Computed values

We ran r2SCAN+rVV10 on Cs2HgSiTe4 (C2/c) and found that its heat of formation is -0.69 eV per atom.

When NaPd3Hg5 (P6/mmm) is calculated with r2SCAN, the heat of formation is -0.22 eV per atom.

We ran r2SCAN+U on Cu2Ta4O11 (P21/c) and found that its heat of formation is -2.71 eV per atom.

We ran r2SCAN on CrGeO4 (Cmmm) and found that its heat of formation is -1.97 eV per atom.

We ran r2SCAN+rVV10 on AgAlO2 (Pna21) and found that its heat of formation is -2.12 eV per atom.

When MgSnN2 (I-42d) is calculated with r2SCAN+rVV10, the heat of formation is -0.54 eV per atom.

When Mn3FeNi6 (C2/m) is calculated with r2SCAN, the heat of formation is -0.12 eV per atom.

We ran r2SCAN+U on CrVO4 (P2/c) and found that its heat of formation is -2.32 eV per atom.

When NbGaSi (I41/amd) is calculated with r2SCAN, the heat of formation is -0.48 eV per atom.

We ran r2SCAN+rVV10 on Na9RhSi6O18 (Pc) and found that its heat of formation is -2.46 eV per atom.

When Li3Hg (Pm-3m) is calculated with r2SCAN, the heat of formation is -0.26 eV per atom.

We ran r2SCAN+rVV10 on Be3PoTe2 (P3m1) and found that its heat of formation is -0.34 eV per atom.